First-principles data

La2Al2O2Se3S [Pmc21] by TASK -> harmonic mean of the directional hole effective masses 0.578 m₀